Calculated properties

r2SCAN+U (on a learned potential's structures, which DFT didn't relax again where its forces were small, with any size correction from that potential's own relaxations) run on LaBiNiGeO6 (R3), ion: O, by: vacancy, directions: 3 (remark: here with no correction for the supercell's size) finished: migration barrier for O by vacancies in all three directions = 0.54 eV
r2SCAN+U (on a learned potential's structures, which DFT didn't relax again where its forces were small, with any size correction from that potential's own relaxations) run on SrCu2O4 (I41/a), ion: O, by: vacancy, directions: 3 finished: migration barrier for O by vacancies in all three directions = 1.51 eV
r2SCAN (on a learned potential's structures, which DFT didn't relax again where its forces were small, with any size correction from that potential's own relaxations) run on Ba2In2O5 (barium indium oxide) (Pbam), ion: O, by: vacancy, directions: 3 finished: migration barrier for O by vacancies in all three directions = 1.20 eV
r2SCAN+U (on a learned potential's structures, which DFT didn't relax again where its forces were small, with any size correction from that potential's own relaxations) run on WO3 (tungstia) (R3c), ion: O, by: vacancy, directions: 3 (remark: here with no correction for the supercell's size) finished: migration barrier for O by vacancies in all three directions = 0.40 eV
r2SCAN (on a learned potential's structures, which DFT didn't relax again where its forces were small, with any size correction from that potential's own relaxations) run on ZnBeO2 (Ia-3d), ion: O, by: vacancy, directions: 3 finished: migration barrier for O by vacancies in all three directions = 1.32 eV
r2SCAN+U (on a learned potential's structures, which DFT didn't relax again where its forces were small, with any size correction from that potential's own relaxations) run on MgTi3O6 (R-3) (remark: here with no correction for the supercell's size) finished: migration barrier for O by vacancies in all three directions = 1.43 eV
r2SCAN+U (on a learned potential's structures, which DFT didn't relax again where its forces were small, with any size correction from that potential's own relaxations) run on CCTO (calcium copper titanium oxide), ion: O, by: vacancy, directions: 3 finished: migration barrier for O by vacancies in all three directions = 0.87 eV
r2SCAN (on a learned potential's structures, which DFT didn't relax again where its forces were small, with any size correction from that potential's own relaxations) run on rhombohedral BiAlO3 (R3c), ion: O, by: vacancy, directions: 3 (remark: here with no correction for the supercell's size) finished: migration barrier for O by vacancies in all three directions = 0.33 eV
r2SCAN+U (on a learned potential's structures, which DFT didn't relax again where its forces were small, with any size correction from that potential's own relaxations) run on LiNbO3-type nickel titanium trioxide, ion: O, by: vacancy, directions: 3 finished: migration barrier for O by vacancies in all three directions = 1.02 eV
r2SCAN (on a learned potential's structures, which DFT didn't relax again where its forces were small, with any size correction from that potential's own relaxations) run on RbLa2InO5 (Pnma), ion: O, by: vacancy, directions: 3 finished: migration barrier for O by vacancies in all three directions = 1.26 eV
r2SCAN+U (on a learned potential's structures, which DFT didn't relax again where its forces were small, with any size correction from that potential's own relaxations) run on Tm2V2O7 (P21) (remark: here with no correction for the supercell's size) finished: migration barrier for O by vacancies in all three directions = 1.29 eV
r2SCAN+U (on a learned potential's structures, which DFT didn't relax again where its forces were small, with any size correction from that potential's own relaxations) run on PbCuO2 (Imma), ion: O, by: vacancy, directions: 3 (remark: here with no correction for the supercell's size) finished: migration barrier for O by vacancies in all three directions = 0.91 eV